Calculated properties

1. dipolar dissociation (DD) channel e⁻ + Zr(NH<sub>2</sub>)<sub>2</sub> → [NH<sub>2</sub>]⁻ + [Zr(NH<sub>2</sub>)]⁺ + e⁻ (gas phase): CCSD(T)//ωB97X-D3(BJ) (remark: not checked against measurements; a ground state's spin is unsure) 0 K thermochemical limit for the reaction 9.70 eV
2. dissociative electron attachment to gas-phase MnH(CO)2 yielding H⁻ and Mn(CO)2: PBE0-D3(BJ)//ωB97X-D3(BJ) (remark: not checked against measurements; a ground state's spin is unsure) 0 K thermochemical limit for the reaction 1.69 eV
3. gas-phase ion-pair formation e⁻ + InBr3(NCMe) → InBr3⁻ + MeCN⁺ + e⁻, NCMe: acetonitrile: PBE0-D3(BJ)//ωB97X-D3(BJ) (remark: not checked against measurements) 0 K thermochemical limit for the reaction 10.17 eV
4. the gas-phase dissociative electron attachment e⁻ + nPrNH2 → C2H5⁻ + CH2NH2, parent molecule: propylamine: ωB97M-V//ωB97X-D3(BJ) (remark: not checked against measurements) 0 K thermochemical limit for the reaction 3.64 eV
5. gas-phase dissociative ionization e⁻ + GeF4(NHMe2) → GeF3(NHMe2) + F⁺ + 2 e⁻: PBE0-D3(BJ)//ωB97X-D3(BJ) (remark: not checked against measurements) 0 K thermochemical limit for the reaction 22.54 eV
6. gas-phase dissociative electron attachment e⁻ + Et2S → CH3CH2SCH2 + CH3⁻, parent molecule: diethyl sulfide: ωB97M-V//ωB97X-D3(BJ) (remark: not checked against measurements) 0 K thermochemical limit for the reaction 3.40 eV
7. reaction GeCl<sub>2</sub>(OH)<sub>2</sub>(g) + e⁻ → GeCl(OH)<sub>2</sub>⁺(g) + Cl(g) + 2e⁻: ωB97M-V//ωB97X-D3(BJ) (remark: not checked against measurements) 0 K thermochemical limit for the reaction 11.95 eV
8. Cl atom elimination from CH<sub>2</sub>FCl upon gas-phase electron capture to leave the CH<sub>2</sub>F⁻ anion: PBE0-D3(BJ)//ωB97X-D3(BJ) (remark: not checked against measurements) 0 K thermochemical limit for the reaction 3.55 eV
9. F⁻ + MoH<sub>2</sub>F<sub>2</sub>⁺ (rearranged) ion-pair channel of gas-phase MoH<sub>2</sub>F<sub>3</sub> under electron impact: CCSD(T)//ωB97X-D3(BJ) (remark: not checked against measurements) 0 K thermochemical limit for the reaction 9.99 eV
10. gas-phase dissociative ionization e⁻ + YH(vinyl)2 → Y(vinyl)2⁺ + H + 2 e⁻: CCSD(T)//ωB97X-D3(BJ) (remark: not checked against measurements) 0 K thermochemical limit for the reaction 8.49 eV
11. gas-phase dissociative electron attachment e⁻ + SnH(OMe) → Sn(OMe) + H⁻: B2GP-PLYP-D3(BJ)//ωB97X-D3(BJ) (remark: not checked against measurements) 0 K thermochemical limit for the reaction 2.07 eV
12. gas-phase DEA reaction RuF(OH) + e⁻ → Ru(OH) + F⁻: r2SCAN-D4//ωB97X-D3(BJ) (remark: not checked against measurements) 0 K thermochemical limit for the reaction 2.02 eV
13. the gas-phase dissociative electron attachment e⁻ + SbH2Ph → SbH2⁻ + Ph: ωB97M-V//ωB97X-D3(BJ) (remark: not checked against measurements) 0 K thermochemical limit for the reaction 1.49 eV
14. Br atom elimination from NClBr upon gas-phase electron capture to leave the NCl⁻ anion: B2GP-PLYP-D3(BJ)//ωB97X-D3(BJ) (remark: not checked against measurements) 0 K thermochemical limit for the reaction 0.74 eV
15. gas-phase dissociative electron attachment e⁻ + ZrCpCl → ZrCl⁻ + Cp: B2GP-PLYP-D3(BJ)//ωB97X-D3(BJ) (remark: not checked against measurements; spin-contaminated) 0 K thermochemical limit for the reaction 4.14 eV
16. gas-phase electron-impact dissociative ionization e + SiH<sub>2</sub>(C<sub>2</sub>H<sub>4</sub>) → SiH<sub>2</sub>⁺ + C<sub>2</sub>H<sub>4</sub> + 2e: CCSD(T)//ωB97X-D3(BJ) (remark: not checked against measurements) 0 K thermochemical limit for the reaction 10.96 eV